First-principles data

Formula, Symmetry, Case, Functional, Surface energy per unit area [J/m2]
Ti5In2, C2/m, (31-1) surface, r2SCAN, 1.62